Computed values

## Sr2Ce2O5 in Pbam
r²SCAN results
B$_0$: 101 GPa

## (110) Pt$_{12}$Ni$_{12}$Si$_{22}$BAs surface in P1, nonmagnetic calculation
r²SCAN results
γ$_{surf}$: 1.35 J/m2

## Mg8RhTi31N40 in P4/m
r²SCAN results
atomic volume: 9.5 Å3/atom

## LaSr$_3$SbTe$_2$Se in R3m
r²SCAN+rVV10 results
net spin moment: 0.00 Bohr magnetons per atom

## Sc$_3$SiB$_4$ in P$\bar{6}$m2
r²SCAN results
net spin moment: 0.00 Bohr magnetons per atom

## copper titanium oxide Cu$_2$TiO$_3$ in P4/mmm
HSE results
enthalpy of formation: -1.78 eV per atom

## lithium vanadium carbide LiV$_4$C$_4$ in I4/mmm
r²SCAN results
crystallographic density D$_x$: 4.84 g/cm^3
energy relative to competing phases: 69 meV/atom
cohesive energy: 6.12 eV per atom
N(E$_F$): 0.42 per eV per atom

## LaAs (lanthanum monoarsenide) in F$\bar{4}$3m
r²SCANh results
calculated lowest direct bandgap: 2.12 eV
crystallographic density D$_x$: 4.52 g/cm^3

## KNaB2Te2O10 in Pna21
r²SCAN results
enthalpy of formation: -1.77 eV per atom

## Al$_6$MgSiAs$_8$ in Pmn2$_1$
r²SCAN results
enthalpy of formation: -0.56 eV per atom

## manganese iron silicide Mn$_2$Fe$_7$Si$_3$ in P$\bar{1}$, (1$\bar{1}$0)-oriented surface
r²SCAN results
γ$_{surf}$: 1.77 J/m2

## rubidium gadolinium oxide RbGdO$_2$ in R$\bar{3}$m
r²SCAN+rVV10 results
net spin moment: 0.00 Bohr magnetons per atom